With PBEsol, we obtain for the (10$\bar{1}$1) face of rhombohedral Mn$_3$Sb$_2$ in No. 166 (4.5 Å film) (remark: doubtful) a surface energy of 0.92 J/m2.
Calculations on the (110) face of orthorhombic Zn$_4$La in No. 63 (10.6 Å film) with SevenNet-l3i5 (machine-learned potential) (remark: doubtful) yield a surface energy of 0.66 J/m2.
With HSE06, we obtain for the (010) surface of Sc2SbBi in Pbcm (10.8 Å film) (remark: doubtful: it includes the strain energy of another functional's geometry) a surface energy of 0.88 J/m2.
With r2SCAN+rVV10, we obtain for the (110) face of tetragonal Bi$_2$Ni$_2$ZrMg in No. 122 (4.4 Å film) a surface energy of 1.30 J/m2.
With PBEsol, we obtain for the (010) face of monoclinic Mo$_3$Ti$_4$ in No. 8 (4.7 Å film) a surface energy of 2.55 J/m2.
With r2SCAN, we obtain for the (001) surface of Li4SeO5 in C2/c (3.9 Å film) a surface energy of 0.77 J/m2.
With r2SCAN, we obtain for the (100) surface of SrPdAgAs2 in P4/nmm (6.6 Å film) a surface energy of 0.89 J/m2.
Calculations on the (11-20) surface of KCrS2 in P-3m1 (3.6 Å film) with mBEEF (remark: doubtful: it includes the strain energy of another functional's geometry) yield a surface energy of 0.44 J/m2.
Calculations on the (110) face of chalcopyrite Ga$_{0.5}$Al$_{0.5}$As (14.0 Å film) with r2SCAN+SOC (remark: doubtful: it includes the strain energy of another functional's geometry) yield a surface energy of 0.80 J/m2.
Calculations on the (010) face of orthorhombic PdIrSi$_2$ in No. 26 (12.1 Å film) with HSE06 (remark: doubtful: it includes the strain energy of another functional's geometry) yield a surface energy of 1.95 J/m2.
Calculations on the (010) face of monoclinic Cd$_2$MgTe$_3$ in No. 9 (13.7 Å film) with r2SCAN+SOC (remark: doubtful: it includes the strain energy of another functional's geometry) yield a surface energy of 0.32 J/m2.
Calculations on the (11-20) surface of IrRh2CoAl4 in R-3m (4.2 Å film) with SevenNet-0 (machine-learned potential) yield a surface energy of 1.91 J/m2.
With HSE06, we obtain for the (100) surface of IrPdZnSn in I-4m2 (8.3 Å film) (remark: doubtful: it includes the strain energy of another functional's geometry) a surface energy of 1.25 J/m2.
Calculations on the (10$\bar{1}$1) face of trigonal Sn$_2$Ir$_2$Zn in No. 164 (12.4 Å film) with r2SCAN+rVV10 yield a surface energy of 1.40 J/m2.
Calculations on the (010) surface of Fe2GeO5 in Cmcm (9.8 Å film) with r2SCAN+rVV10 (remark: doubtful: it includes the strain energy of another functional's geometry) yield a surface energy of 1.26 J/m2.
Calculations on the (11$\bar{2}$0) face of rhombohedral ordered Sr$_{0.375}$Ca$_{0.625}$ in No. 166 (6.0 Å film) with MACE-MPA-0 (machine-learned potential) yield a surface energy of 0.38 J/m2.
Calculations on the (010) face of monoclinic La$_6$CO$_5$ in No. 12 (10.9 Å film) with MACE-MPA-0 (machine-learned potential) yield a surface energy of 0.81 J/m2.
Calculations on the (11$\bar{2}$0) face of rhombohedral Al$_4$Cu$_3$ in No. 160 (6.8 Å film) with PBEsol yield a surface energy of 1.28 J/m2.
Calculations on the (101) face of tetragonal Nb$_5$Ta$_4$Hf in No. 123 (9.7 Å film) with HISS (remark: doubtful: it includes the strain energy of another functional's geometry) yield a surface energy of 2.44 J/m2.
Calculations on the (10$\bar{1}$0) face of hexagonal AlHf$_6$As$_2$ in No. 189 (12.5 Å film) with TM (remark: doubtful: it includes the strain energy of another functional's geometry) yield a surface energy of 2.08 J/m2.
With r2SCAN+SOC, we obtain for the (100) face of orthorhombic Pd$_6$Pt$_2$V in No. 69 (7.7 Å film) (remark: doubtful: it includes the strain energy of another functional's geometry) a surface energy of 1.96 J/m2.
With MEAM (force field), we obtain for the (001) face of tetragonal PtV$_2$ in No. 139 (11.8 Å film) a surface energy of 2.41 J/m2.
With SevenNet-l3i5 (machine-learned potential), we obtain for the (001) face of tetragonal Cr$_2$TeO$_6$ in No. 136 (9.1 Å film) a surface energy of 1.99 J/m2.
Calculations on the (110) face of cubic Cs$_2$SeCl$_6$ in No. 225 (7.3 Å film) with r2SCAN yield a surface energy of 0.12 J/m2.